Simulation summary

Task: estimate the r²SCAN+rVV10 with HSE06 band edges result for Fm-3m RbCl(100) on P-3m1 SnS2(0001).
Answer: valence band discontinuity ΔEv (positive if higher in RbCl) 0.235 eV and conduction band discontinuity ΔEc (positive if higher in RbCl) 4.24 eV

Q: What does r²SCAN+rVV10 with HSE06 band edges give for a film of YN(100) on TbN(100) (remark: 4f levels left out)?
A: The valence band discontinuity ΔEv (positive if higher in YN) is -0.260 eV and the conduction band discontinuity ΔEc (positive if higher in YN) is 0.0753 eV.

Q: What does r²SCAN+rVV10 give for Li3PO4(101) on hexagonal GaN(0001)A?
A: The separation work is 1.76 J/m², the shortest interatomic distance across the interface is 1.88 Å and the dipole potential step across the interface is -0.640 eV.

Q: What does r²SCAN+rVV10 with HSE06 band edges give for a film of rhombohedral Al2O3(01-12) on TbN(100) (remark: 4f levels left out)?
A: The valence band discontinuity ΔEv (positive if higher in Al2O3) is -3.06 eV and the conduction band discontinuity ΔEc (positive if higher in Al2O3) is 4.41 eV.

Task: estimate the r²SCAN+rVV10 result for BiOCl(001) on MgSe2(100).
Answer: separation work 0.223 J/m², shortest interatomic distance across the interface 2.83 Å and dipole potential step across the interface -0.318 eV

Task: estimate the r²SCAN+rVV10 with HSE06 band edges result for a Co2MnSi(110)/La3TaO7(001) stack (remark: this method failed a lab check: a barrier's change between two metals on one substrate).
Answer: barrier height ΦBn 1.74 eV and barrier height ΦBp 3.19 eV

Task: estimate the r2SCAN result for TaW3C4 (P-6m2, no. 187).
Answer: B0 376 GPa

Task: estimate the r²SCAN+rVV10 result for NiAl(110) in contact with Al-terminated Ta2AlC(0001).
Answer: ideal work of separation (W_sep) 3.25 J/m², effective work of adhesion min(W_sep, 2γ_metal) 3.25 J/m² and interfacial separation 2.20 Å

Task: estimate the r²SCAN+rVV10 with HSE06 band edges result for a PdCoO2(0001)/AlSb(111)A stack, lattice match 3 (remark: this method failed a lab check: a barrier's change between two metals on one substrate).
Answer: barrier height ΦBn 1.15 eV and barrier height ΦBp 0.405 eV

Q: What does r²SCAN+rVV10 with HSE06 band edges give for Fm-3m Au(110) on Pnma MoO3(100) (remark: this method failed a lab check: a barrier's change between two metals on one substrate)?
A: The barrier height ΦBn is 0.275 eV and the barrier height ΦBp is 2.93 eV.

Q: What does r2SCAN give for Pt3Ir on amorphous Al2O3 (remark: a learned potential made the glass)?
A: The vacuum work function of the separated metal slab is 5.37 eV and the work per unit area to separate the interface without relaxation is 1.19 J/m².

Task: estimate the r2SCAN result for the ErOsIr (301) surface (Imma, no. 74).
Answer: surface energy γ 2.31 J/m²

Q: What does r²SCAN+rVV10 with HSE06 band edges give for Pnma LaScO3(001) on P31c Ge3N4(10-10)?
A: The valence band discontinuity ΔEv (positive if higher in LaScO3) is -1.76 eV and the conduction band discontinuity ΔEc (positive if higher in LaScO3) is 0.257 eV.

Task: estimate the r2SCAN result for a Mo contact to CdSe(0001).
Answer: interfacial energy 1.21 J/m²

Task: estimate the r²SCAN+rVV10 result for Al(110) on ZnAl2O4(110) (remark: this method failed a lab check: work of separation).
Answer: separation work 1.68 J/m²

Q: What does r2SCAN give for Ta4NiP (P4/mcc)?
A: The D_calc is 14.60 g cm⁻³, the decomposition energy (negative if stable) is 129 meV atom⁻¹, the crystal binding energy relative to isolated atoms is 7.15 eV/atom and the DOS at EF is 0.65 per eV per atom.